Simulation summary

Calculations on monoclinic CdHg$_2$STe$_2$ [Cm, No. 8] (at the lattice parameters of Hg$_2$ZnSTe$_2$) with HSE06 hybrid DFT yield a computed E$_g$ of 0.51 eV.